We ran r²SCAN+rVV10 on a single bismuth adatom on a bare AlN(10-10) surface (remark: this method missed its lab check on metal adatoms) and found that its adsorption energy relative to the free atom (negative = bound) is -2.023 eV.

We ran r²SCAN+rVV10//rev-vdW-DF2 on gaseous NbC13H31O5 in the saturated vapor over solid Nb2(OiPr)8(OMe)2 (molecular crystal, space group P-1, 1 formula unit per primitive cell, hypothetical packing copied from the Ta analogue) (remark: the same calculation in rev-vdW-DF2 missed its lab check on differences between like compounds; melting and decomposition are ignored; a very soft mode may overstate the entropy and pressure) and found that its equilibrium mole fraction at the temperature corresponding to a vapor pressure of 1 mmHg is 0.98.